First-principles data

optB88-vdW//rev-vdW-DF2 run on CH2NH2(ads) → CH2(ads) + NH2(ads) on Al3Ti(110) with Al termination (remark: the same calculation in rev-vdW-DF2 missed its lab check) finished: E_TS − E_IS, with the adsorbed reactant as initial state = 1.25 eV
optB88-vdW//rev-vdW-DF2 run on elementary step HCOOH* → CHOH* + O* on CH2CHCH2-covered Rh(111) with 3.0 preadsorbed CH2CHCH2 per nm², surface cell area 1.01 nm² (remark: the same calculation in rev-vdW-DF2 missed its lab check on clean surfaces' barriers) finished: E_TS − E_IS, with the adsorbed reactant as initial state = 0.86 eV, reverse activation barrier from the separately adsorbed products = 0.70 eV, E_TS relative to the gas-phase reactant = 0.27 eV, E_TS(covered) − E_TS(clean), both relative to the gas phase = 0.00 eV
r2SCAN+rVV10//rev-vdW-DF2 run on surface reaction CNH2_ads → CNH_ads + H_ads on single-crystal Ni(111) (remark: the same calculation in rev-vdW-DF2 missed its lab check) finished: E_TS − E_IS, with the adsorbed reactant as initial state = 1.32 eV
RPBE//rev-vdW-DF2 run on N2H4* → 2 NH2* step on Mo(110) bearing an adlayer of 1.7 (CH3)3CN/nm², surface cell area 1.75 nm² finished: E_TS − E_IS, with the adsorbed reactant as initial state = 0.22 eV, reverse activation barrier from the separately adsorbed products = 2.93 eV
r2SCAN+rVV10//rev-vdW-DF2 run on dissociation step *Ru(PF2)2(PF3)2 → *Ru(PF2)2(PF3) + *PF3 on the (0001) facet of Ru (remark: the same calculation in rev-vdW-DF2 missed its lab check) finished: E_TS − E_IS, with the adsorbed reactant as initial state = 0.57 eV
rev-vdW-DF2 run on RuCl2(CO)2(ads) → RuCl2(CO)(ads) + CO(ads) on RuAl(100) with Al termination (remark: this method missed its lab check) finished: E_TS − E_IS, with the adsorbed reactant as initial state = 1.37 eV
rev-vdW-DF2 run on the reaction chd* → cyclo[CH2CHCHCHCHCH]* + H* on Si-terminated hexagonal MoSi2(10-11), chd: 1,3-cyclohexadiene (remark: this method missed its lab check) finished: E_TS − E_IS, with the adsorbed reactant as initial state = 1.14 eV, E_TS relative to the gas-phase reactant = -0.33 eV
RPBE//rev-vdW-DF2 run on Al(Me-amd)I2* → Al(Me-amd)I* + I* on the Al/Ni-terminated NiAl(110) surface, Me-amd: N,N'-dimethylacetamidinate (remark: an earlier saddle may be higher; the reactant is unbound in this method, so this means little; the top lies below the separated reactants or products) finished: E_TS − E_IS, with the adsorbed reactant as initial state = -0.34 eV
RPBE//rev-vdW-DF2 run on the reaction CH2N* → CH2* + N* on Si/Ti-terminated C54-TiSi2(131) (axes a < b < c) finished: E_TS − E_IS, with the adsorbed reactant as initial state = 1.41 eV
r2SCAN+rVV10//rev-vdW-DF2 run on CNH2* dissociation to CNH* + H* on the NiSi(111) surface exposing both Ni and Si (remark: the same calculation in rev-vdW-DF2 missed its lab check) finished: E_TS − E_IS, with the adsorbed reactant as initial state = 0.87 eV
rev-vdW-DF2 run on SiH2Cl2* ⟶ SiHCl2* + H* at the Ni-terminated (100) facet of δ-phase Ni2Si (lattice constants b < a < c) (remark: this method missed its lab check; it probably has a faster way to split) finished: E_TS − E_IS, with the adsorbed reactant as initial state = 0.05 eV, E_TS relative to the gas-phase reactant = -1.79 eV
r2SCAN+rVV10//rev-vdW-DF2 run on splitting of Al(CH2CHCH2)I2* into AlI2* + CH2CHCH2* on the mixed aluminum/rhodium-terminated RhAl(110) surface (remark: the same calculation in rev-vdW-DF2 missed its lab check) finished: E_TS − E_IS, with the adsorbed reactant as initial state = 1.30 eV, E_TS relative to the gas-phase reactant = -2.56 eV
RPBE//rev-vdW-DF2 run on surface reaction COOH_ads → COH_ads + O_ads on single-crystal Ir(211) finished: E_TS − E_IS, with the adsorbed reactant as initial state = 1.91 eV
RPBE//rev-vdW-DF2 run on CH3OH_ads → CH3O_ads + H_ads on silicon-terminated Mo5Si3(110) finished: E_TS − E_IS, with the adsorbed reactant as initial state = 0.52 eV, E_TS relative to the gas-phase reactant = 0.58 eV
RPBE//rev-vdW-DF2 run on the reaction CH2NC* → CH2* + CN* on Al/Ir-terminated IrAl(110) finished: E_TS − E_IS, with the adsorbed reactant as initial state = 0.40 eV
rev-vdW-DF2 run on dissociation of Al(N(CH3)2)I2* into Al(N(CH3)2)I* and I* on Al-terminated γ-TiAl(110) (remark: this method missed its lab check) finished: E_TS − E_IS, with the adsorbed reactant as initial state = 0.05 eV, E_TS relative to the gas-phase reactant = -2.57 eV
r2SCAN+rVV10//rev-vdW-DF2 run on the reaction Al(CH3)Cl* → Al(CH3)* + Cl* on Cu(111) (remark: the same calculation in rev-vdW-DF2 missed its lab check; the saddle has no imaginary mode on a rigid slab) finished: E_TS − E_IS, with the adsorbed reactant as initial state = 0.20 eV
optB88-vdW//rev-vdW-DF2 run on the reaction cyclo[C(CH2CH3)CH2CH2CH2CH2]* → cyclo[C(CH2CH3)CH2CH2CH2CH]* + H* on Si-terminated CoSi2(111) (remark: the same calculation in rev-vdW-DF2 missed its lab check) finished: E_TS − E_IS, with the adsorbed reactant as initial state = 1.13 eV
r2SCAN+rVV10//rev-vdW-DF2 run on dissociation of adsorbed SiCl2SiCl3 to adsorbed SiCl3 and SiCl2 on Sc/Si-terminated ScSi(010) (c < a < b setting) (remark: the same calculation in rev-vdW-DF2 missed its lab check; a bond is so stretched that an adsorbate may be little more than its pieces; only an estimate, as no saddle converged; further bonds break past the saddle) finished: E_TS − E_IS, with the adsorbed reactant as initial state = 0.36 eV
rev-vdW-DF2 run on Nb(N(CH3)2)* → Nb* + N(CH3)2* on the Si-terminated NbSi2(10-12) surface (remark: this method missed its lab check) finished: E_TS − E_IS, with the adsorbed reactant as initial state = 1.05 eV
r2SCAN+rVV10//rev-vdW-DF2 run on dissociation step *SiH3N(CH3)2 → *N(CH3)2 + *SiH3 on the (110) facet of W (remark: the same calculation in rev-vdW-DF2 missed its lab check; it probably has a faster way to split) finished: E_TS − E_IS, with the adsorbed reactant as initial state = 0.51 eV, E_TS relative to the gas-phase reactant = -3.26 eV
rev-vdW-DF2 run on reaction Ta((CH3)3CNH)(NH2)* → Ta((CH3)3CNH)(NH)* + H* on N-terminated ε-TaN(10-11) (remark: this method missed its lab check) finished: E_TS − E_IS, with the adsorbed reactant as initial state = 0.99 eV
optB88-vdW//rev-vdW-DF2 run on TiHNF* dissociation to TiHN* + F* on the TiN(100) surface exposing both N and Ti (remark: the same calculation in rev-vdW-DF2 missed its lab check) finished: E_TS − E_IS, with the adsorbed reactant as initial state = 1.89 eV
r2SCAN+rVV10//rev-vdW-DF2 run on CH2NH2* dissociation to CH2NH* + H* on the CoSi(100) surface exposing both Co and Si (remark: the same calculation in rev-vdW-DF2 missed its lab check; the slab's lower magnetic state isn't used) finished: E_TS − E_IS, with the adsorbed reactant as initial state = 1.44 eV
r2SCAN+rVV10//rev-vdW-DF2 run on the reaction Si3H8* → SiH3SiH2* + SiH3* on Si-terminated MnP-type RhSi(011) (axes b < a < c) (remark: the same calculation in rev-vdW-DF2 missed its lab check; it probably has a faster way to split; only an estimate, as no saddle converged) finished: E_TS − E_IS, with the adsorbed reactant as initial state = 0.92 eV, E_TS relative to the gas-phase reactant = -0.43 eV
optB88-vdW//rev-vdW-DF2 run on SiClF2* → SiF2* + Cl* step on ruthenium/silicon-terminated CsCl-type RuSi(110) (remark: the same calculation in rev-vdW-DF2 missed its lab check) finished: E_TS − E_IS, with the adsorbed reactant as initial state = 0.79 eV
rev-vdW-DF2 run on CH3CH* → CH3* + CH* step on the Si-terminated ZrSi2(021) slab (bulk axes ordered c < a < b) (remark: this method missed its lab check) finished: E_TS − E_IS, with the adsorbed reactant as initial state = 1.88 eV
RPBE//rev-vdW-DF2 run on the reaction Mo(NH3)(CO)3* → Mo(CO)3* + NH3* on Mo/N-terminated β-Mo2N(001) finished: E_TS − E_IS, with the adsorbed reactant as initial state = 0.75 eV
optB88-vdW//rev-vdW-DF2 run on the reaction Cu(acac)2* → Cu(acac)* + acac* on Al-terminated θ-CuAl2(001) precovered with 2.7 C2H5 per nm², 1.83 nm² cell, acac: acetylacetonate (remark: the same calculation in rev-vdW-DF2 missed its lab check on clean surfaces' barriers; the surface itself rearranges; a bond is so stretched that an adsorbate may be little more than its pieces; it may split as it lands; the saddle has no imaginary mode on a rigid slab) finished: E_TS − E_IS, with the adsorbed reactant as initial state = 0.27 eV
rev-vdW-DF2 run on the reaction SiBrCl3* → SiCl3* + Br* on Si-terminated TaSi2(10-12) (remark: this method missed its lab check) finished: E_TS − E_IS, with the adsorbed reactant as initial state = 0.39 eV, E_TS relative to the gas-phase reactant = -0.06 eV
rev-vdW-DF2 run on the reaction CH2CHNCH2* → CH2CNCH2* + H* on Si-terminated NiSi2(111) (remark: this method missed its lab check) finished: E_TS − E_IS, with the adsorbed reactant as initial state = 1.39 eV, E_TS relative to the gas-phase reactant = -0.55 eV
RPBE//rev-vdW-DF2 run on breakdown of CH3C already adsorbed on platinum (111) into CH3* and adsorbed C finished: E_TS − E_IS, with the adsorbed reactant as initial state = 2.00 eV